Calculated properties

Task: estimate the PBEsol result for TiMnCoSn (F-43m, #216).
Answer: volume 13.4 Å³/atom

Q: What does r2SCAN give for Gd2NiZn3 (Pmm2, #25)?
A: The volume is 19.6 Å³/atom.

Q: What does DD-r2SCANH give for CsK3S2 (P-4m2) (on the lattice of CsRb3S2)?
A: The theoretical band gap is 3.94 eV.

Task: estimate the AM05 result for Au8Cd3 (C2/m, #12).
Answer: density of states within about 0.4 eV of the Fermi level 0.279 states/eV per atom

Task: estimate the vdW-DF-C09 result for Pt2PdMn3 (P3m1, #156) (spins ferromagnetic).
Answer: density of states within about 0.4 eV of the Fermi level 1.251 states/eV per atom, spin polarisation near the Fermi level 21.68 % and largest spin moment on one atom 3.593 μB

Task: estimate the PET-OMat-S (machine-learned potential) result for TaPd2Au (I4/mmm, #139) (remark: without LO-TO splitting).
Answer: highest zone-center phonon 185 cm-1

Task: estimate the HSE06 result for Ba5AuZn4 (P4/mmm, #123) (+1.5% uniaxial strain along [100], other dimensions held).
Answer: theoretical band gap 0.00 eV

Q: What does PBEsol+SOC give for RhPt2Cu4Ni (I4/mmm) (-1.5% biaxial strain in the (001) plane, other dimensions held)?
A: The density of states within about 0.2 eV of the Fermi level is 1.289 states/eV per atom.